First-principles data

When the reaction O-H* + MoOCl4 → O-MoCl4(OH)* on amorphous Ta2O5 with 4.7 OH/nm² (lateral cell area 1.27 nm², under 10 Pa of gas) is calculated with transition-state theory on optB88-vdW//r2SCAN+rVV10 (remark: r2SCAN+rVV10 missed its lab check on sticking probabilities; includes a surface proton's move; one patch of a glass that a learned potential made; the product can fall back, so it assumes a further step that takes 1 s; the slab has a lower form; with estimated vibrations), the log10 of the site-normalised net rate (s⁻¹) at 150 °C, parallel reactions not considered is -8.2, the log10 of the site-normalised net rate (s⁻¹) at 250 °C, parallel reactions not considered is -6.8, the log10 of the site-normalised net rate (s⁻¹) at 350 °C, parallel reactions not considered is -6.7 and the log10 of the site-normalised net rate (s⁻¹) at 450 °C, parallel reactions not considered is -7.6.

We ran transition-state theory on ωB97M-V//r2SCAN+rVV10 on (cyclopentadienyl)tris(dimethylamido)hafnium adsorbed on a full inhibitor layer of HCOOH (bound by HCOOH + OH* → CHO2* + H2O; 6.7 per nm²), less one molecule per cell, on amorphous HfO2 with 6.7 OH per nm² (1.19 nm² cell, gas at 10 Pa) (remark: not checked against measurements; one patch of a glass that a learned potential made; with estimated vibrations) and found that its log10(equilibrium coverage) of the molecularly adsorbed species at 250 °C, as a fraction of sites and with reactions neglected is -4.7.

We ran LAK on r2SCAN geometries on a Zn atom (neighbours O at 1.92, 1.96 and 1.98 Å; nearest metal Zn at 2.74 Å; 1.99 Å from the defect) with the most spin in its sphere at an O vacancy (charge +1; the missing O was bonded to 4 Zn; nearest metals Zn at 2.0 Å, Zn at 2.1 Å, Zn at 2.2 Å, Zn at 3.2 Å and Zn at 3.3 Å) in amorphous InGaZnO_x (In/Ga/Zn molar ratio 1/1/4) (remark: not checked against measurements; a learned potential made the glass; the isotropic part lacks core polarization; this form is never the stable one in HSE06) and found that its isotropic part of the ⁶⁷Zn hyperfine interaction is 230 MHz, its smallest-magnitude principal value of the ⁶⁷Zn hyperfine tensor is 218 MHz, its principal value of A(⁶⁷Zn) with the second-largest magnitude is 220 MHz and its principal ⁶⁷Zn hyperfine coupling constant of largest magnitude is 250 MHz.

We ran rev-vdW-DF2 on SiO on Mo(321) and found that its shortest O-Mo distance (adsorbate O, surface Mo) is 2.15 angstrom, its shortest Si-Mo distance (adsorbate Si, surface Mo) is 2.49 angstrom and its r(O–Si) within the adsorbate is 1.74 angstrom.

We ran ωB97X-D3(BJ) on gaseous IrMe(CO) (name: carbonyl(methyl)iridium) and found that its min. Ir-C distance (centre to ligand) is 1.765 angstrom, its longest Ir–C distance from the central atom to a ligand is 1.986 angstrom and its angle between two Ir–C bonds is 96 °.

When OH* → H* + O* on Al/Co-terminated CoAl(110) is calculated with rev-vdW-DF2, the breaking O-H bond distance at the TS is 1.38 angstrom, the absolute value of the transition-state imaginary frequency, frozen slab is 1245 cm-1, the transition-state net Bader charge of the adsorbate is -1.19 e and the E_ZPE(TS) − E_ZPE(IS) is -0.16 eV.

We ran TASK on interstitial H near the interface of SiO2 on Si(001) (7.1 Å into the Si from interface 1, bonded to 2 Si at charge +1, bonded to 1 Si at charge -1) (remark: one site in one model; a metastable level in HSE06; the same calculation in HSE06 missed its lab check) and found that its thermodynamic charge-state transition energy (+1/0) from the top of the silicon valence band is 0.70 eV.

We ran r2SCAN on a Zn atom (bonded to 4 O; 2.46 Å from the defect) at an O vacancy holding two H (charge +2; as one H on metal and a hydroxyl; the missing O was bonded to 2 In, 1 Ga and 1 Zn; nearest metals Ga at 2.0 Å, In at 2.2 Å, Zn at 2.5 Å, In at 2.5 Å and Zn at 3.2 Å) in amorphous-phase InGaZnO4 (remark: not checked against measurements; a learned potential made the glass; without the cell's charged background, about 0.2 eV higher per unit of positive charge; with the core hole its sign may differ) and found that its initial-state ΔBE(Zn 1s) vs. the Zn mean in the defect-free film is -0.11 eV and its initial-state Zn 1s core-level binding energy shift relative to the same atom in the defect-free structure is 0.23 eV.

When a Li interstitial defect in tungsten carbide (space group P-6m2, hexagonal) is calculated with PBEsol on r2SCAN geometries (remark: not checked against measurements), the solution energy of Li relative to bulk Li is 2.56 eV.

We ran r2SCAN on the γ-line for a rigid shift of 1/2[1-11] on the (110) plane of niobium (space group Im-3m, cubic) (biaxially stretched by 2% in the plane) and found that its magnitude of the slip vector is 2.918 angstrom.

When an O interstitial defect in ruthenium (space group P63/mmc, hexagonal) (1 bar O2 atmosphere, in the absence of compound formation) is calculated with RPBE on rescaled r2SCAN geometries (remark: the same calculation in r2SCAN missed its lab check on heats of solution), the common logarithm of the equilibrium O-to-host atom ratio in solid solution at 100 °C is -26.5, the common logarithm of the equilibrium O-to-host atom ratio in solid solution at 400 °C is -16.8 and the common logarithm of the equilibrium O-to-host atom ratio in solid solution at 800 °C is -12.3.

When the first transition state in the aqueous cleavage of the Si-N bond of SiF-NH at a corner of the cage Si4(NH)6, whose other corners bear H (a cluster model of silicon nitride) by water (helped by H3PO4) (3 further explicit waters, etchant at 1 mol/L, associative path; at this point: Si-O forms) is calculated with B3LYP-D4/C-PCM, the d(Si–N) for the bond to the leaving group is 1.726 angstrom, the imaginary-mode frequency νi (magnitude) is 44 cm-1, the Si-O distance (forming bond) is 2.765 angstrom and the angle between the forming bond and the leaving-group bond is 80 °.

When an O atom (bonded to 3 In and 1 Zn; 2.48 Å from the defect) at interstitial H (charge -1; as H on metal; nearest metals Ga at 1.8 Å, In at 2.0 Å, Zn at 2.4 Å, In at 2.5 Å and Ga at 2.8 Å) in amorphous InGaZnO_x (In/Ga/Zn molar ratio 3/2/1) is calculated with r2SCAN (remark: not checked against measurements; a learned potential made the glass; usually not the lowest form at this charge; includes a lasting rearrangement of the glass; without the cell's charged background, about 0.2 eV higher per unit of positive charge; with the core hole its sign may differ), the initial-state ΔBE(O 1s) vs. the O mean in the defect-free film is 0.14 eV and the initial-state O 1s core-level binding energy shift relative to the same atom in the defect-free structure is -0.01 eV.

When ZnEt2 adsorbed on bare anatase TiO2(101) (associative (non-dissociative) adsorption at 0.52 nm⁻²) is calculated with HSE06-D3//r2SCAN+rVV10 (remark: not checked against measurements), the adsorption energy E_ads (negative = exothermic) is -1.09 eV.

We ran LDA on the polar Pca2₁ phase of HfO2 with 6.25 cat.% Cd and compensating vacancies on 3.12% of O sites (zero external stress, single Hf30Cd2O62 SQS cell, concerted ferroelectric switching via tetragonal geometry) (remark: not checked against measurements; the tetragonal structure is distorted) and found that its barrier height for polarization switching is 57.2 meV per formula unit, its energy of the polarization-reversed state with respect to the starting state, for a fixed dopant arrangement is 29.1 meV per formula unit and its spontaneous polarisation along c, taken as half the switched charge is 48.6 μC cm⁻².

When a surface W atom (bonded to 10 W, and to O of the adsorbate; level with the adsorbate-free surface's top heavy atom; one of 5 alike) beside reacted O3 (split into 3 × O (on W)) on bare W(110) (coverage 0.88 per nm²) is calculated with PBEsol ΔSCF on r2SCAN+rVV10 geometries (remark: its lab check passed, but had no case like this; other products may be lower), the Fermi-referenced W 4f7/2 XPS binding energy calibrated to a single measured peak is 31.46 eV and the W 4f7/2 binding energy shift relative to the substrate peak is 0.07 eV.

We ran r2SCAN-D4//ωB97X-D3(BJ) on dissociative electron capture by gaseous NiBr(NH2) to give Ni(NH2) + Br⁻ (remark: not checked against measurements) and found that its thermochemical threshold at 0 K is 0.57 eV.

When the etch step (*O)2Si(OH)2 + H2O(g) + NH3(g) → (*O)Si(OH)3 + *OH + NH3(g) (H2O breaking the Si-O back bond, with NH3 as the proton's relay; once the site has reacted with 1 H2O) on amorphous SiO2 with a surface OH density of 4.1 nm⁻² (scission of the 1.63 Å bond at the Si with starting Si-O bonds of 1.61, 1.63, 1.63 and 1.63 Å, in-plane cell area 1.45 nm²) is calculated with HSE06-D3(BJ)//r2SCAN+rVV10 with a ωB97M-V cluster correction (remark: not checked against measurements; one patch of a glass that a learned potential made; one site of one small amorphous model; the surface is metastable, as it has a lower form), the pre-reaction coadsorption energy of the two molecules (negative values indicate binding) is -1.53 eV, the reaction energy from separated reactants to separated products is -0.16 eV, the ΔE_rxn from isolated reactants to adsorbed products (before desorption) is -0.66 eV and the desorption energy of the gas-phase product is 0.50 eV.

We ran scalar-relativistic LDA on an isolated neutral Ca–Ti atom pair (head-on impact, CM-frame energies, lowest electronic state obtained) (remark: not checked against measurements) and found that its r_min at 1 eV is 1.811 angstrom, its r_min at 3 eV is 1.665 angstrom, its r_min at 10 eV is 1.448 angstrom, its r_min at 30 eV is 1.214 angstrom, its r_min at 100 eV is 0.932 angstrom and its r_min at 300 eV is 0.708 angstrom.

We ran harmonic transition-state theory on RPBE//rev-vdW-DF2 on *CH2CHCHCH2O → *CH2CHCHCHO + *H over Ir(211) and found that its log10 k_fwd (s⁻¹) at 200 °C is 5.1, its log10 k_fwd (s⁻¹) at 300 °C is 6.4, its log10 k_fwd (s⁻¹) at 400 °C is 7.4 and its log10(k_rev/s⁻¹) at 300 °C, per site at unit coverages is -0.2.

We ran HSE06 on indium vacancy with 2 incorporated hydrogen atoms near the interface of amorphous Al2O3 on amorphous In3GaZn2O8 (2.3 Å deep in a-In3GaZn2O8, measured from interface 1) (remark: one site in one model; this method missed its lab check) and found that its Fermi contact coupling of 17O at the atom carrying the most spin, charge state 0 is -41.5 MHz.

When nonpolar layered hexagonal AlN with its layers held flat and magnesium substituting for 4.17% of the cations and oxygen for 4.17% of the anions (σ = 0, single SQS configuration, Al46Mg2N46O2) is calculated with LDA (remark: not checked against measurements), the unit-cell dimension a is 3.283 angstrom and the lattice constant c is 4.112 angstrom.

We ran ωB97M-V//ωB97X-D3(BJ) on the gas-phase dissociative electron attachment e⁻ + TiCl4(NMe3) → TiCl3(NMe3)⁻ + Cl (remark: not checked against measurements; far from the other functionals) and found that its thermochemical threshold at 0 K is 1.24 eV.

We ran PBEsol ΔSCF on r2SCAN+rVV10 geometries on a C atom (in C9H24HfN3; bonded to 3 H and C; one of 3 alike) of the adsorbed product of the step Si-H* + Hf(NEtMe)4 → Si-Hf(NEtMe)3* + HNEtMe on (2×1)-reconstructed Si0.5Ge0.5(100) with each dimer atom capped by a single H (0.82 nm⁻² coverage) (remark: not checked against measurements; one random arrangement of the alloy; the product may have lower forms) and found that its ΔBE(C 1s) vs. C bonded to 3 H and 1 C in Hf(NEtMe)4(g) is -0.26 eV.

We ran HSE06 on Mg-substituted m-phase ZrO2 (P21/c) with a Mg cation fraction of 9.38% and a compensating O-vacancy fraction of 4.69% (σ = 0, single SQS configuration, Zr29Mg3O61) (remark: not checked against measurements) and found that its theoretical electronic band gap (counting any defect levels) is 5.1 eV.

When an isolated pair of neutral Cr and Rh atoms (lowest electronic state found, head-on collision, by centre-of-mass energy) is calculated with scalar-relativistic Hartree-Fock (remark: not checked against measurements), the r_min at 3 eV is 1.934 angstrom, the r_min at 10 eV is 1.568 angstrom, the r_min at 30 eV is 1.279 angstrom, the r_min at 100 eV is 1.021 angstrom, the r_min at 300 eV is 0.804 angstrom and the r_min at 1000 eV is 0.598 angstrom.

When the first intermediate in the aqueous cleavage of the Si-O bond of Si(OH)2F-OH by HF (3 further explicit waters, etchant at 1 mol/L, associative path; at this point: adduct) is calculated with B3LYP-D4/C-PCM, the d(Si–O) for the bond to the leaving group is 1.685 angstrom.

When MgAlSi (space group Pnma, orthorhombic) (r2SCAN cell and atomic positions, with c > a > b) is calculated with r2SCAN, the average carrier speed at the Fermi level is 9.81 ×10⁵ m/s.

We ran scalar-relativistic r2SCAN on an isolated neutral Co–Te atom pair (lowest state identified, negative values mean the tellurium end is negative) and found that its electric dipole moment μ(r = 0.7 Å) is -2.53 D, its electric dipole moment μ(r = 0.8 Å) is -1.03 D, its electric dipole moment μ(r = 0.9 Å) is -0.85 D, its electric dipole moment μ(r = 1 Å) is -0.51 D, its electric dipole moment μ(r = 1.1 Å) is -0.60 D and its electric dipole moment μ(r = 1.2 Å) is 0.78 D.

When an O atom (bonded to 1 In and 2 Ga; 2.92 Å from the defect) at interstitial H (charge -1; as H on metal; nearest metals Zn at 1.6 Å, In at 2.1 Å, Ga at 2.7 Å, Zn at 2.8 Å and In at 3.2 Å) in amorphous InGaZnO_x (In/Ga/Zn molar ratio 2/1/1) is calculated with LAK on r2SCAN geometries (remark: such values missed their lab check; a learned potential made the glass; usually not the lowest form at this charge), the electric quadrupole coupling constant C_Q of the O-17 nucleus is 5.36 MHz.

When the gas-phase dissociative electron attachment e⁻ + AlMe2(NH2) → AlMe(NH2) + CH3⁻ is calculated with ωB97M-V//ωB97X-D3(BJ) (remark: not checked against measurements), the thermochemical threshold at 0 K is 3.64 eV.

When the reaction CH3CHFCH3(g) + e⁻ → CH3CHFCH2⁻(g, weakly bound fragment complex) + H(g) (parent molecule: 2-fluoropropane) is calculated with r2SCAN-D4//ωB97X-D3(BJ) (remark: not checked against measurements), the thermochemical threshold at 0 K is 2.61 eV.